Simulation summary

H abstraction from SiH4* forming SiH3* and H* on Ru(0001) functionalized with 1.9 acac per nm², 1.59 nm² cell, acac: acetylacetonate / optB88-vdW//rev-vdW-DF2 (remark: the same calculation in rev-vdW-DF2 missed its lab check on clean surfaces' barriers) / energy of the transition state relative to the gas-phase reactant -2.32 eV
reaction MoH2Cp2* → MoHCp2* + H* on Mo(110) precovered with 6.8 O per nm², 1.75 nm² cell / optB88-vdW//rev-vdW-DF2 (remark: the same calculation in rev-vdW-DF2 missed its lab check on clean surfaces' barriers) / energy of the transition state relative to the gas-phase reactant -3.41 eV / energy of the transition state less that on the clean surface, both relative to the gas 0.59 eV
the reaction C2H2* → 2 CH* on Rh(111) precovered with 23.8 B per nm², 1.01 nm² cell / r2SCAN+rVV10//rev-vdW-DF2 (remark: the same calculation in rev-vdW-DF2 missed its lab check on clean surfaces' barriers; the layer has a lower arrangement that the search missed; the surface itself rearranges; counts from the reactant's rearranged layer; the top may be too high, as its layer is in a higher form than the reactant's; the slab's lower magnetic state isn't used) / energy of the transition state relative to the gas-phase reactant -2.48 eV
H loss from SiH3N(CH3)2* to give SiH2N(CH3)2* and H* on the Si-terminated (10-11) facet of hexagonal-phase MoSi2 / RPBE//rev-vdW-DF2 / energy of the transition state relative to the gas-phase reactant 0.97 eV
SiH(CH3)3(a) → Si(CH3)3(a) + H(a) on the Ir(111) facet / RPBE//rev-vdW-DF2 (remark: the path may rise further; it probably has a faster way to split; only an estimate, as no saddle converged) / energy of the transition state relative to the gas-phase reactant 0.45 eV